* low-density amorphous InGaZnO₄ (4.75 g/cm³), O atom (bonded to 1 In, 1 Ga and 1 Zn; 2.63 Å from the defect) at an O vacancy holding two H (charge +2; as one H on metal and a hydroxyl; the missing O was bonded to 2 In and 1 Ga; nearest metals Ga at 1.7 Å, In at 2.0 Å, In at 2.3 Å, In at 3.6 Å and Zn at 4.6 Å): LAK on r2SCAN geometries (remark: such values missed their lab check; a learned potential made the glass) ¹⁷O C_Q -3.44 MHz
* gas-phase dissociative electron attachment e⁻ + GeHEt → GeH⁻ + C2H5: ωB97M-V//ωB97X-D3(BJ) (remark: not checked against measurements) Eth (thermochemical, 0 K) 1.46 eV
* amorphous In-Zn mixed oxide with a molar In-to-Zn ratio of 1:1, Zn atom (bonded to 4 O; 4.00 Å from the defect) at an O vacancy holding one H (charge -1; as H on metal; the missing O was bonded to 4 In; nearest metals In at 1.9 Å, In at 2.1 Å, In at 2.3 Å, In at 2.6 Å and Zn at 3.1 Å): r2SCAN (remark: such values missed their lab check; a learned potential made the glass; it may ionize in a larger cell; metals trap two of the electrons, and in HSE06 such forms are almost never as stable as charge +1) ⁶⁷Zn quadrupole coupling C_Q (eQV_zz/h) 25.1 MHz, quadrupole asymmetry parameter η 0.55
* initially bare RuAl(110), after adsorbing 12.0 Cl per nm², removal of one surface atom as AlCl3(g), 1.00 nm² cell: r2SCAN+rVV10 (remark: not checked against measurements; a rebuilt layer, which a real surface needn't reach; an upper bound; r2SCAN+rVV10's magnetism here may be an artefact) removal energy of the most easily removed site found, with surface species providing any ligands 1.09 eV